First-principles data

Task: estimate the DFT-r2SCAN result for YCr₆Ge₆(1 0 0) (Amm2, No. 38) (terminated by Ge over 3 Cr).
Answer: electron work function 5.0 eV

Task: estimate the DFT-r2SCAN result for half-Heusler YNiSb(1 1 1) (terminated by Y over Ni).
Answer: electron work function 3.1 eV

Task: estimate the DFT-r2SCAN result for the (010) surface of MoPt2Si3 (Pmc21) (ending in Pt over Si).
Answer: electron work function 3.7 eV

Task: estimate the DFT-r2SCAN result for BaRhRuO₆(101̄0) (P312, No. 149) (terminated by a half layer of BaO₂ over Ru).
Answer: electron work function 4.5 eV

Q: What does DFT-r2SCAN give for the (10-10) surface of Li4Ba (P63/mmc) (ending in half a plane of Li over Li, 4 Li, 2 Li, Ba, 2 Li, Ba, 2 Li, 4 Li, Li, 4 Li and 2 Ba)?
A: The electron work function is 2.9 eV.

Task: estimate the DFT-r2SCAN result for CaAs₂(0 0 1) (P2₁/m, No. 11) (terminated by As over Ca).
Answer: electron work function 2.8 eV

Task: estimate the DFT-r2SCAN result for Zr₂Pd₂Au(1 1 0) (Cmcm, No. 63) (terminated by Pd over Zr).
Answer: electron work function 3.6 eV

Q: What does r2SCAN+rVV10 give for the (01-12) surface of CuGeAsTe (R3m) (ending in CuGe over AsTe)?
A: The electron work function is 5.1 eV.

Task: estimate the DFT-r2SCAN result for Nd₃Ni₂Sn₇(0 0 1) (Cmmm, No. 65) (terminated by NdNi₂Sn₄ over Nd₂Sn₃).
Answer: electron work function 4.3 eV

Q: What does DFT-r2SCAN give for Cu₇Si(1 1 0) (Fm3̄m, No. 225) (terminated by 2 Cu (out of Cu₃Si) over 4 Cu)?
A: The electron work function is 4.7 eV.

Task: estimate the DFT-r2SCAN result for the (100) surface of Fe3Co4Ga (P4/mmm) (ending in Fe2Co2 over FeCo2Ga).
Answer: electron work function 5.0 eV

Q: What does DFT-r2SCAN give for ScNi₂Si₂(0 0 1) (I4/mmm, No. 139) (terminated by a half layer of Sc over Si)?
A: The electron work function is 3.4 eV.

Q: What does DFT-r2SCAN give for La₅Pt₂(1 0 0) (C2/c, No. 15) (terminated by La over Pt)?
A: The electron work function is 2.5 eV.

Q: What does DFT-r2SCAN give for PuRh₂Si₂(1 0 1) (I4/mmm, No. 139) (terminated by Rh over Si)?
A: The electron work function is 4.8 eV.

Task: estimate the DFT-r2SCAN result for the (101) surface of ErZn12 (I4/mmm) (ending in half a plane of Zn over Zn and 4 Zn).
Answer: electron work function 4.4 eV

Task: estimate the DFT-r2SCAN result for Sr₂Cu₂O₅(1 1 0) (Pbam, No. 55) (terminated by O over Cu).
Answer: electron work function 4.8 eV